Computed values

- interstitial Cu near the Si(001)/Si4O5N2 interface, 0.0 Å into the Si from interface 2, bonded to 1 H + 1 N + 1 O + 2 Si at charge +1: HISS (remark: one site in one model; shallow levels aren't counted) stable charge across the gap of Si 1 e
- surface reaction CH3F* → CH3* + F* on aluminum-terminated D023-ZrAl3(110): optB88-vdW//rev-vdW-DF2 (remark: not checked against measurements) reaction energy (each species adsorbed separately) -2.51 eV
- α-cristobalite SiO2(101) surface with 4.9 single silanol groups per nm², band of the antisymmetric deformation of CH3 bonded to C (2 modes per cell) at the reacting site after the step O-H* + SiMe3(OEt) → O-SiMe2(OEt)* + CH4, 1.6 nm² per periodic cell: r2SCAN+rVV10 (remark: such values missed their lab check in r2SCAN+rVV10; the product may have lower forms) harmonic wavenumber of the band's lowest mode 1475 cm-1, harmonic wavenumber of the band's highest mode 1482 cm-1
- Al at the Ir(111)/TiN(001) coincidence interface, solute coverage 1 atom per 1.02 nm², 16:11 coincidence cell, 4.3° rotation, TiN strained 3.6% and 0.3%: RPBE (remark: the same calculation in r2SCAN missed its lab check; an idealized interface, with no sites tried inside the TiN) Rice-Wang change in the work of separation per solute atom (negative if embrittling) (solute on the TiN fracture surface) 2.65 eV